Task: estimate the DFT-r2SCAN result for La replacing Zr complexed with Y replacing Zr in monoclinic HfO4Zr (Pc) (ordered alloy) (remark: the host may rearrange around La_Zr–Y_Zr(+1); the host may rearrange around La_Zr(+1)).
Answer: pair binding energy for La_{Zr}^{+} + Y_{Zr}^{0} ⇌ (La_{Zr}-Y_{Zr})^{+} (energy cost of separating the pair) 0.32 eV

Q: What does DFT-HSE06 give for Zr replacing Hf complexed with a vacant O site in monoclinic HfO2?
A: The pair binding energy for Fermi level at the host's own trapped hole's level (energy cost of separating the pair) is 0.03 eV, the pair binding energy for Fermi level in the middle of the gap (energy cost of separating the pair) is 0.03 eV, the pair binding energy for Fermi level at the conduction band minimum (energy cost of separating the pair) is 0.19 eV and the pair binding energy for neutral pair from neutral constituents (energy cost of separating the pair) is 0.07 eV.